First-principles data

| Formula | Symmetry | System | Method | Result |
|---|---|---|---|---|
| Ag₃Pt | No. 221 | - | AM05 | average DOS within approximately ±0.4 eV of the Fermi level 0.360 states/eV per atom |
| BiOsSe(010) surface | No. 14 | 6.4-Å-thick slab | r²SCAN | surface energy 0.94 J/m2 |
| Cd₃Hg₂STe₄ | No. 1 | - | SevenNet-l3i5+D3(BJ) (machine-learned potential) | min. optical phonon freq. at Γ (imag. as negative) 16.44 cm-1 |
| CoCrPt₂ | No. 123 | iridium at the cobalt position, 1 in every 8 substituted | SevenNet-l3i5 (machine-learned potential) | substitution energy -0.18 eV |